compound; space group; lab value; method; remark; result
La₃ZnGe₃; Imm2; -; r²SCAN; the magnetic order is undecided; "maximum local magnetic moment 0.18 Bohr magnetons; magnetization 0.00 T; Fermi-level spin polarization magnitude 0.00 %; energy by which FM order is favored over the best competing order -4 meV per magnetic atom"
In₂V₂O₇; I4₁md; -; r²SCAN+U; -; "maximum local magnetic moment 0.79 Bohr magnetons; magnetization 0.19 T; energy by which FM order is favored over the best competing order 2 meV per magnetic atom"
Ni₉O₁₀; P-1; -; r²SCAN+U; -; "maximum local magnetic moment 1.66 Bohr magnetons; magnetization 0.00 T; energy by which FM order is favored over the best competing order -69 meV per magnetic atom"
bcc Fe; Im-3m; ordered moment = 2.175 μB (α, for Fe, 300 K, spin moment), saturation magnetisation = 2.14 T (290 K); r²SCAN+rVV10; -; "maximum local magnetic moment 2.80 Bohr magnetons; magnetization 2.64 T; Fermi-level spin polarization magnitude 65 %; energy by which FM order is favored over the best competing order 363 meV per magnetic atom"
RbMnTe₂; I-4m2; -; r²SCAN; -; "maximum local magnetic moment 4.16 Bohr magnetons; magnetization 0.33 T; Fermi-level spin polarization magnitude 100 %; energy by which FM order is favored over the best competing order 31 meV per magnetic atom"
Co6(P3O10)(P2O7)2; P21/m; -; r²SCAN+U; the magnetic order is undecided; "maximum local magnetic moment 2.77 Bohr magnetons; magnetization 0.00 T; Fermi-level spin polarization magnitude 0.00 %; energy by which FM order is favored over the best competing order -1 meV per magnetic atom"
OsO3; Fd-3m; -; r²SCAN; -; "maximum local magnetic moment 0.52 Bohr magnetons; magnetization 0.00 T; Fermi-level spin polarization magnitude 0.00 %; energy by which FM order is favored over the best competing order -34.1 meV per magnetic atom"
Sr₃CoSb₂O₉; C2/m; -; r²SCAN+U+rVV10; -; "maximum local magnetic moment 2.59 Bohr magnetons; magnetization 0.00 T; energy by which FM order is favored over the best competing order -12 meV per magnetic atom"